DFT results

[r2SCAN ΔSCF] a-InGaZnO (In:Ga:Zn = 1:4:1), O atom (neighbours Ga at 1.85 Å (which has 4 O), Ga at 1.88 Å (4 O), Ga at 1.89 Å (5 O); 3.83 Å from the defect) at an O vacancy (charge +2; the missing O was bonded to 1 In and 2 Ga; nearest metals Ga at 2.1 Å, In at 2.1 Å, Ga at 2.6 Å, Ga at 3.0 Å and In at 3.5 Å) (remark: not checked against measurements; a learned potential made the glass; without the cell's charged background, about 0.2 eV higher per unit of positive charge): core-level O 1s binding-energy shift (relative to its element's mean in the defect-free film) = 0.63 eV
[HSE06 ΔSCF on r2SCAN geometries] beta-gallium oxide (C2/m, No. 12), Re_Ga, charge +4, on the Ga site with 4 O at 1.84 to 1.87 Å, atom: O with 1 Re at 1.75 Å, 1.7 Å from the defect (remark: such values missed their lab check): core-level O 1s binding-energy shift (relative to the same site in the perfect crystal) = 3.34 eV, core-level O 1s binding-energy shift (relative to the mean over O's sites in the perfect crystal) = 3.11 eV
[r2SCAN ΔSCF] amorphous indium-gallium oxide (3:1 In:Ga), O atom (neighbours In at 2.10 Å (which has 5 O), In at 2.18 Å (5 O), In at 2.35 Å (5 O), In at 2.38 Å (5 O); 2.6 Å from the defect) at an O vacancy holding two H (charge 0; as two H on metals; the missing O was bonded to 4 In; nearest metals In at 2.2 Å, In at 2.2 Å, In at 2.2 Å, In at 2.4 Å and In at 3.7 Å) (remark: not checked against measurements; a learned potential made the glass): core-level O 1s binding-energy shift (relative to its element's mean in the defect-free film) = -0.10 eV
[HSE06 ΔSCF on r2SCAN geometries] a-InGaZnO (In:Ga:Zn = 2:1:2), O atom (neighbours Ga at 1.87 Å (which has 4 O), In at 2.08 Å (5 O), In at 2.19 Å (6 O); 3.76 Å from the defect) at an O vacancy (charge 0; the missing O was bonded to 2 In, 1 Ga and 1 Zn; nearest metals Zn at 1.5 Å, Ga at 1.6 Å, In at 2.7 Å, In at 2.7 Å and Zn at 3.2 Å) (remark: not checked against measurements; a learned potential made the glass): core-level O 1s binding-energy shift (relative to its element's mean in the defect-free film) = 0.03 eV
[RPBE ΔSCF on r2SCAN+rVV10 geometries] bare Cu(111) slab, O atom (bonded to C; O-C 1.14 Å) of intact adsorbed Ni(CO)4, surface coverage 1.14 nm⁻² (remark: not checked against measurements; a charge-transfer final state, so the main line may lie higher): core-level O 1s binding-energy shift (relative to O bonded to C in gaseous Ni(CO)4, after adding the adsorbate-free surface's work function) = -2.07 eV
[HSE06 ΔSCF] HfO₂ on Si(001) with an interfacial SiO₂ layer, O atom (bonded to 3 Hf at 1.98 to 2.16 Å; 1.6 Å from the defect's centre; 0.9 Å into the amorphous HfO2 from the SiO2/HfO2 interface nearest the channel's upper face) at an O vacancy (charge 0; 1.6 Å into the amorphous HfO2 from the SiO2/HfO2 interface nearest the channel's upper face) in a stack (remark: atoms' shifts narrowly missed their lab check; one small model of the interface; atoms move off their sites; the defect has rebonded away from its first site; includes this model's interface dipole): core-level O 1s binding-energy shift (relative to the mean line inside the amorphous SiO2 on the channel's upper face without the defect) = -1.49 eV
[r2SCAN ΔSCF on HSE06 geometries] amorphous Hf0.5Zr0.5O2 on amorphous SiO2, O atom (bonded to 2 Zr at 2.02 to 2.06 Å and 1 Hf at 2.20 Å; 2.0 Å from the defect's centre; 3.5 Å into the amorphous Hf0.5Zr0.5O2 from the interface) at an O vacancy (charge 0; 2.7 Å into the amorphous Hf0.5Zr0.5O2 from the interface) in a stack (remark: atoms' shifts narrowly missed their lab check; one small model of the interface): core-level O 1s binding-energy shift (relative to the mean line inside the amorphous Hf0.5Zr0.5O2 without the defect) = 0.19 eV
[r2SCAN ΔSCF] amorphous In-Ga oxide (In:Ga = 1:1), O atom (neighbours In at 2.02 Å (which has 5 O), In at 2.08 Å (6 O), In at 2.09 Å (5 O)), defect-free, quenched sample 6 (remark: not checked against measurements; a learned potential made the glass): core-level O 1s binding-energy shift (relative to its element's mean in the defect-free film) = 0.03 eV
[PBEsol ΔSCF on HSE06 geometries] m-HfO₂(001) on a-SiO₂, O atom (bonded to 1 H at 0.98 Å and 2 Hf at 2.04 to 2.17 Å; bonded to the added H; 0.7 Å into the monoclinic HfO2 from the interface) at interstitial H (charge +1; 0.2 Å into the monoclinic HfO2 from the interface) in a stack (remark: atoms' shifts narrowly missed their lab check; one small model of the interface): core-level O 1s binding-energy shift (relative to the mean line inside the monoclinic HfO2 without the defect) = 1.68 eV, initial-state part of the O 1s shift (relative to the mean line inside the monoclinic HfO2 without the defect) = 0.88 eV, final-state (screening) part of the O 1s shift (relative to the mean line inside the monoclinic HfO2 without the defect) = 0.80 eV
[PBEsol ΔSCF on HSE06 geometries] nitrided SiO2 on Si(001), O atom (bonded to 2 Si at 1.59 to 1.71 Å with an angle of 144°; 3.0 Å from the defect's centre; 1.6 Å into the amorphous SiO2 from the interface) at a regular Si-Si bond with added N (charge -1; 1.0 Å into the Si from the interface) in a stack (remark: atoms' shifts narrowly missed their lab check; one small model of the interface): core-level O 1s binding-energy shift (relative to the mean line inside the amorphous SiO2 without the defect) = -1.72 eV, initial-state part of the O 1s shift (relative to the mean line inside the amorphous SiO2 without the defect) = -1.09 eV, final-state (screening) part of the O 1s shift (relative to the mean line inside the amorphous SiO2 without the defect) = -0.63 eV
[r2SCAN ΔSCF] monoclinic hafnium oxide (P2₁/c, No. 14), Sc_Hf-Vac_O pair, charge +1, on the O site with 3 Hf at 2.04 to 2.14 Å, atom: O with 2 Hf at 2.00 to 2.10 Å and 1 Sc at 2.14 Å, 2.1 Å from the defect (remark: such values missed their lab check): core-level O 1s binding-energy shift (relative to the same site in the perfect crystal) = 0.20 eV, core-level O 1s binding-energy shift (relative to the mean over O's sites in the perfect crystal) = -0.04 eV, initial-state part of the O 1s shift (relative to the same site in the perfect crystal) = 0.29 eV, final-state (screening) part of the O 1s shift (relative to the same site in the perfect crystal) = -0.09 eV
[LAK ΔSCF on r2SCAN geometries] amorphous gallium-zinc oxide (1:1 Ga:Zn), O atom (neighbours Ga at 1.81 Å (which has 4 O), Zn at 1.91 Å (4 O), Zn at 1.93 Å (4 O); 3.2 Å from the defect) at an O vacancy holding one H (charge +1; as H on metal; the missing O was bonded to 2 Ga and 1 Zn; nearest metals Ga at 1.8 Å, Ga at 1.9 Å, Zn at 2.6 Å, Zn at 2.9 Å and Ga at 3.3 Å) (remark: not checked against measurements; a learned potential made the glass; without the cell's charged background, about 0.2 eV higher per unit of positive charge): core-level O 1s binding-energy shift (relative to its element's mean in the defect-free film) = -0.33 eV
[HSE06 ΔSCF on r2SCAN geometries] a-InGaZnO (In:Ga:Zn = 5:1:6), O atom (of a hydroxyl; neighbours In at 2.24 Å (which has 6 O), In at 2.28 Å (6 O), In at 2.34 Å (6 O); H at 0.996 Å; 1.0 Å from the defect) at interstitial H (charge +1; as a hydroxyl; nearest metals Zn at 2.4 Å, In at 2.5 Å, In at 2.6 Å, In at 2.7 Å and In at 3.0 Å) (remark: a learned potential made the glass; the structure isn't a minimum in HSE06; without the cell's charged background, about 0.2 eV higher per unit of positive charge): core-level O 1s binding-energy shift (relative to its element's mean in the defect-free film) = 1.24 eV
[HSE06 ΔSCF] Al2O3 on In-terminated InP(001), O atom (bonded to 2 Al at 1.80 to 1.81 Å and 1 In at 2.25 Å; 2.3 Å from the defect's centre; 1.1 Å into the amorphous Al2O3 from the interface) at an In dangling bond (backed by two P and one O) (charge +1; 0.6 Å into the InP from the interface) in a stack (remark: atoms' shifts narrowly missed their lab check; one small model of the interface; the defect has rebonded away from its first site): core-level O 1s binding-energy shift (relative to the mean line inside the amorphous Al2O3 without the defect) = -0.12 eV
[HSE06 ΔSCF on r2SCAN geometries] amorphous In-Ga-Zn oxide (In:Ga:Zn = 3:2:1), O atom (of a hydroxyl; neighbours Ga at 1.96 Å (which has 4 O), In at 2.17 Å (6 O); H at 0.973 Å; 0.97 Å from the defect) at interstitial H (charge -1; as a hydroxyl; nearest metals Ga at 2.5 Å, In at 2.6 Å, Zn at 2.6 Å, Zn at 3.0 Å and In at 3.1 Å) (remark: a learned potential made the glass; it may ionize in a larger cell; metals trap two of the electrons, and in HSE06 such forms are almost never as stable as charge +1; includes a lasting rearrangement of the glass; without the cell's charged background, about 0.2 eV higher per unit of positive charge): core-level O 1s binding-energy shift (relative to its element's mean in the defect-free film) = 1.83 eV
[HSE06 ΔSCF] Si₄O₅N₂/Si(001) interface, O atom (bonded to 2 Si at 1.61 to 1.63 Å with an angle of 158°; 2.5 Å from the defect's centre; 0.6 Å into the amorphous Si4O5N2 from the interface) at a regular Si-Si bond with added F (charge +1; 0.9 Å into the Si from the interface) in a stack (remark: atoms' shifts narrowly missed their lab check; one small model of the interface): core-level O 1s binding-energy shift (relative to the same atom without the defect) = 0.75 eV